Calculated properties

HSE06 on r²SCAN geometries run on Ga-Zn-O in the amorphous phase (Ga:Zn at. ratio 1:5), Zn atom (bonded to 4 O; to 5 O without the defect; 2.44 Å from the defect) at an O vacancy (charge +2; the missing O was bonded to 1 Ga and 3 Zn; nearest metals Zn at 2.0 Å, Zn at 2.4 Å, Zn at 2.6 Å, Ga at 2.6 Å and Zn at 3.0 Å) (remark: such values missed their lab check; a learned potential made the glass) finished: electric quadrupole interaction constant C_Q(⁶⁷Zn) = 29.4 MHz
r²SCAN run on In-Zn-O in the amorphous phase (In:Zn at. ratio 1:2), Zn atom (bonded to 3 O; to 4 O without the defect; 2.22 Å from the defect) at interstitial H (charge -1; as a hydroxyl; nearest metals Zn at 2.2 Å, Zn at 2.4 Å, Zn at 2.5 Å, Zn at 2.5 Å and Zn at 2.6 Å) (remark: such values missed their lab check; a learned potential made the glass; it may ionize in a larger cell; metals trap two of the electrons, and in HSE06 such forms are almost never as stable as charge +1; includes a lasting rearrangement of the glass) finished: electric quadrupole interaction constant C_Q(⁶⁷Zn) = 46.3 MHz, EFG asymmetry parameter η = 0.41